{"compound": "Mg2LaPd", "space_group": "Cmcm", "method": "r2SCAN meta-GGA", "formation enthalpy [eV per atom]": -0.54}